DFT results

crystal & space group & theory & result \\
\hline
Sc$_5$Ga$_3$ & C2/m & r2SCAN & smallest gallium–gallium separation d$_{min}$ 2.75 Å; Sc–Ga nearest-neighbor distance 2.80 Å \\
NpI$_3$ & Cmcm & HSE06 & calculated band gap 2.56 eV \\
MnPaO$_5$ & C2/c & r2SCAN & Mn atomic magnetic moment μ(Mn) 2.28 μ_B \\
ScVO$_2$Cl$_2$ & Pmm2 & r2SCAN+U+rVV10 & electron effective mass along b 2.2 mₑ; electron effective mass m$_e$* along the a direction 2.5 mₑ \\
CrSn$_2$Se$_4$ & Pbam & r2SCAN & density of states at the Fermi level 0.39 per eV per atom \\
NbFeRhPt & Pmmm & r2SCAN & magnetic polarization J 0.38 T; P(E$_F$) -68 % \\
tetragonal SrMoO$_4$ & - & r2SCAN & mean atoms-in-molecules (AIM) charge on Sr 1.69 e; mean atoms-in-molecules (AIM) charge on Mo 2.75 e; mean atoms-in-molecules (AIM) charge on O -1.11 e \\
CuPtO$_2$ & Pmmm & HSE06 & calculated band gap 0.00 eV \\
CsReBrCl3 & Ama2, orthorhombic & r2SCAN+rVV10 shifted to the HSE06 gap & calculated absorption onset relative to the band gap 0.03 eV; absorption threshold for vertical transitions at α = 10 μm⁻¹ 1.88 eV; direct contribution to the absorption coefficient at 589 nm 0.0082 per μm; ideal solar cell efficiency for a 0.5 μm thick absorber with direct absorption only 13.2 % \\
Cu$_6$TaVSe$_8$ & P$\bar{4}$m2 & r2SCAN & formation energy -0.59 eV per atom \\
Sm-type Dy & - & r2SCAN & smallest dysprosium–dysprosium separation d$_{min}$ 3.53 Å \\
HfZr$_5$N$_6$ & C2/m & r2SCAN & Hf 5d PDOS per atom integrated over occupied states 2.3; barycentre of the filled part of the Hf 5d band referenced to the Fermi energy -4.89 eV; Zr 4d PDOS per atom integrated over occupied states 2.5; barycentre of the filled part of the Zr 4d band referenced to the Fermi energy -4.26 eV; N 2p PDOS per atom integrated over occupied states 4.1; barycentre of the filled part of the N 2p band referenced to the Fermi energy -5.44 eV \\
Ca2Au4ZnSn3 & P-4m2 & r2SCAN & interband imaginary permittivity ε″ at 3 eV 10; interband imaginary permittivity ε″ at 5 eV 5.8 \\
Gd$_2$CuO$_4$ & Cmce & r2SCAN & conduction-band effective mass 1.10 mₑ \\
Mg2Cr2O7 & P-1 & r2SCAN+U & formation energy -2.30 eV per atom \\
K2U3SnS8 & R3m & r2SCAN+rVV10 & magnetic polarization J 0.16 T \\